* MgAl2O4 (space group Imma): HSE06 calculated E_g 6.71 eV
* YHfAg6 (space group P4mm): r²SCAN (remark: the magnetic order is undecided) maximum local magnetic moment 0.22 Bohr magnetons, J_s 0.00 T, abs((N_↑ − N_↓)/(N_↑ + N_↓)) at E_F 0.00 %, energy of the lowest non-ferromagnetic order relative to the ferromagnetic state 0.0 meV per magnetic atom
* GaSb2 (space group R3m): r2SCAN+rVV10 enthalpy of formation -0.06 eV per atom
* Ba12Zn11PdZr2S28 (space group P1): HSEsol calculated lowest direct bandgap 2.07 eV, calculated electronic band gap E_g with SOC included 2.02 eV, crystal density 4.58 g cm⁻³, energy above the lowest-energy combination of other phases 33 meV/atom